Within PBE+D3, phosphorus-site nitrogen (next to 3 Al and 1 P) in ordered Ga0.5Al0.5P (R3m, No. 160) (1 in 14) (remark: doubtful: it includes the strain energy of another functional's geometry) is found to have an energy of substitution of 0.08 eV.

Within MACE-MPA-0 (machine-learned potential), In2Ga4As5Sb (Cm, No. 8) is found to have a Voigt–Reuss–Hill shear modulus of 25.34 GPa and a Hill Young's modulus EH of 65.49 GPa.